DFT results

The (310) surface of Ta3Ge in I-4 was studied in r2SCAN, where its surface energy σ equals 2.5 J/m2.

Within PBEsol, orthorhombic ruthenium iridium beryllium silicide Ru2Ir2BeSi2 in Pnma is found to have a modulus of rigidity of 135 GPa and a Young modulus of 350 GPa.

cubic Ni8FeMgHo6Sb8 in F-43m was studied in r2SCAN (remark: 4f moments left out; the magnetic order is undecided), where its net magnetic moment μ equals 0.0 μ_B/atom.

Within r2SCAN, trigonal beryllium gold aluminum oxide Be2AuAlO4 in P-3m1 is found to have a formation energy from the elements of -2.5 eV/atom.

rhombohedral magnesium tin fluoride MgSnF6 in R-3 was studied in r2SCAN, where its bulk modulus B equals 22 GPa.

monoclinic magnesium manganese niobium oxide Mg2MnNb2O8 in C2/c was studied in r2SCAN+U, where its bulk modulus B equals 143 GPa.

Within r2SCAN, a (11-23) slab of rhombohedral Al2Ga3Ni8Mn2Si in R3m is found to have a surface energy σ of 1.7 J/m2.

orthorhombic intermetallic V2RhIr in Amm2 was studied in r2SCAN, where its theoretical density equals 12.20 g/cm³, its decomposition energy (negative if stable) equals -2 meV per atom, its cohesive energy per atom equals 6.01 eV/atom and its DOS(EF) equals 0.39 per eV per atom.